Simulation summary

## Ti4InSbN2 [P-6m2], (11-20) surface, 7.9 Å film
r2SCAN meta-GGA results
theoretical VBM–CBM gap: 0.00 eV

## Hf2CSb [R-3m], (11-20) face, 6.8 Å thick
HSE06 hybrid DFT results
theoretical VBM–CBM gap: 0.00 eV

## Mg2Sc2Zr, (001) film, about 11 Å thick (on the ordered crystal's own axes), with Li for the outermost Mg
DFT (PBEsol) results
theoretical VBM–CBM gap: 0.00 eV

## InI2 (indium iodide), thin film exposing the (001) face, thickness t ≈ 11 Å
HSE12 results
theoretical VBM–CBM gap: 2.78 eV

## Ag3Zn3Al2 intermetallic [C2/m], (010) face, 6.9 Å thick
HSE06 hybrid DFT results
theoretical VBM–CBM gap: 0.00 eV

## Li2HOCl [P4mm]
r2SCAN+rVV10 results
theoretical VBM–CBM gap: 6.06 eV

## V2Al3 [P4/m]
DFT (PBEsol) results
theoretical VBM–CBM gap: 0.00 eV

## NbRuRhAl intermetallic [P4mm], (110) face, 8.5 Å thick
rVV10 results
theoretical VBM–CBM gap: 0.00 eV

## WCrFeAl intermetallic [F-43m], (110) face, 4.1 Å thick
HSEsol results
theoretical VBM–CBM gap: 0.00 eV

## TiW2NbO8 (titanium tungsten niobium oxide), thin film exposing the (010) face, ~10 Å thick, indexed on the ordered crystal's axes
HSE06 hybrid DFT results
theoretical VBM–CBM gap: 0.00 eV

## polar orthorhombic ZrO2, (110) face, 7.3 Å thick
HSE06 hybrid DFT results
theoretical VBM–CBM gap: 5.22 eV
measured: ZrO2 (phase not stated): band gap = 5.8 eV (gate oxide)

## Ag2SnSe3 (silver tin selenide), thin film exposing the (010) face, slab thickness ca. 13 Å, Miller indices {110} in the underlying cubic lattice, Te substitution at the outermost Se positions
BEEF-vdW results
theoretical VBM–CBM gap: 0.00 eV

## RuRhCoAl3 intermetallic [P3m1], (11-20) face, 8.3 Å thick
DFT (PBEsol) results
theoretical VBM–CBM gap: 0.00 eV

## Zr2PdGa intermetallic [P4/mmm]
WC results
theoretical VBM–CBM gap: 0.00 eV

## NiFe2Se4 [C2/m]
HSE06 hybrid DFT results
remark: doubtful
theoretical VBM–CBM gap: 0.00 eV

## TiTaZnC [R3m], (11-20) surface, 9.2 Å film
r2SCAN+SOC results
theoretical VBM–CBM gap: 0.00 eV

## AgZnCdAlS4 [I-4]
GW (G₀W₀@HSE06) results
theoretical VBM–CBM gap: 3.18 eV

## Ti10B3C3Si4 [P2/m]
r2SCAN+D3(BJ)-ATM results
theoretical VBM–CBM gap: 0.00 eV

## ordered TiTa0.5Nb0.5N2 [I4/mmm], (100) face, 6.5 Å thick
r2SCAN meta-GGA results
theoretical VBM–CBM gap: 0.00 eV

## Ni5As2 (nickel arsenide) [Ibam], (110) face, 10.3 Å thick
r2SCAN meta-GGA results
theoretical VBM–CBM gap: 0.00 eV

## Se [C2/c]
TASK results
theoretical VBM–CBM gap: 0.48 eV
measured: Se (P3121): band gap = 1.8 eV (298 K)

## AgInSeTe [Cc]
WC results
remark: doubtful: the gap is so narrow that the bands may be crossed or inverted
theoretical VBM–CBM gap: 0.04 eV

## Pd3Ag [Pm-3m], (111) surface, 6.8 Å film
DFT (PBEsol) results
theoretical VBM–CBM gap: 0.00 eV

## LaPtGa2Al intermetallic [Imm2], (100) face, 17.0 Å thick
r2SCAN+SOC results
theoretical VBM–CBM gap: 0.00 eV

## TiRu2Pt2Al3 [P4mm], (110) surface, 4.4 Å film
HSE06 hybrid DFT results
theoretical VBM–CBM gap: 0.00 eV

## LaRu2NiGa4 intermetallic [R-3m]
HSE06 hybrid DFT results
theoretical VBM–CBM gap: 0.00 eV

## Sc2CrF8 (scandium chromium fluoride) [C2/m], (110) face, 10.2 Å thick
r2SCAN+rVV10 results
theoretical VBM–CBM gap: 1.42 eV

## Sr2Cu2Zn intermetallic [Immm], (100) face, 8.5 Å thick
HSE06 hybrid DFT results
theoretical VBM–CBM gap: 0.00 eV

## Sr2AlGeBi [P2_1/m]
r2SCAN meta-GGA results
theoretical VBM–CBM gap: 0.00 eV

## SrTlO2Br [P21/m], (010) surface, 6.5 Å film
r2SCAN meta-GGA results
theoretical VBM–CBM gap: 2.47 eV

## ordered W0.75Mo0.25C [Imm2], (100) face, 7.2 Å thick
HSE06 hybrid DFT results
theoretical VBM–CBM gap: 0.00 eV

## SrOsO3 (strontium osmium oxide) [C2/m], (001) face, 4.1 Å thick
r2SCAN meta-GGA results
theoretical VBM–CBM gap: 0.34 eV